Computed values

## TcFe6Ge (Cmmm)
r2SCAN results
density of states at the Fermi level: 0.714 per eV per atom

## Na8Sr (I4/mmm)
r2SCAN results
density of states at the Fermi level: 0.561 per eV per atom

## La3ZnO (Imma)
r²SCAN+rVV10 results
density of states at the Fermi level: 0.63 per eV per atom